First-principles data

We ran LDA on MgHfN2 (P3m1) and found that its elastic constant C33 is 381.1 GPa, its elastic constant C44 is 26.74 GPa, its Poisson's ratio (Hill average) is 0.337, its longitudinal speed of sound in a polycrystal is 5.958 km/s, its transverse speed of sound in a polycrystal is 2.957 km/s and its elastic Debye temperature is 431.6 K.
We ran PET-OMat-S (machine-learned potential) on VAg$_5$Zn$_4$ (P4/mmm, no. 123) and found that its bulk modulus is 85 GPa.
When TaTi$_3$C$_2$Ge$_2$ (Pmm2, no. 25) (+1.6% uniaxial strain along [001]) is calculated with r2SCAN, the longest distance from Ta to its first shell of neighbours is 2.230 Å and the mean transverse strain is -0.311 %.
We ran SevenNet-0 (machine-learned potential) on In$_2$Ga$_2$As$_3$Sb (Cm, no. 8) and found that its volume is 28.3 Å³/atom.
When SnGe$_5$SeTe$_5$ (Cm, no. 8) (-1.5% uniaxial strain along [001]) is calculated with PET-OMat-S (machine-learned potential), the volume is 28.5 Å³/atom.
We ran r2SCAN+rVV10 on V$_6$PtAl (Pm$\bar{3}$, no. 200) and found that its density of states within about 0.2 eV of the Fermi level is 1.134 states/eV per atom.
When PbZn3SSe3 (Pmm2) (+1.5% uniaxial strain along [010]) is calculated with HSE06, the calculated band gap is 1.43 eV.
When Na$_3$CrH$_6$ (C2/m, no. 12) is calculated with SevenNet-l3i5 (machine-learned potential), the volume is 11.6 Å³/atom.
When V$_7$Rh (Im$\bar{3}$m, no. 229) is calculated with HSE06, the density of states within about 0.2 eV of the Fermi level is 0.944 states/eV per atom, the elastic constant C11 is 302.2 GPa, the elastic constant C12 is 191.1 GPa and the elastic constant C44 is -79.54 GPa.
We ran GW (G₀W₀@r2SCAN) on SnF$_4$ (C2/c, no. 15) and found that its calculated smallest direct gap is 6.696 eV.
When PbBi$_2$HfO$_6$ (R3, no. 146) is calculated with r2SCAN, the calculated smallest direct gap is 2.827 eV.
When FeCo3Zn4 (P4/mmm) (on the lattice of FeCo3Al4) is calculated with PBEsol, the net moment is 0.44 μB/atom.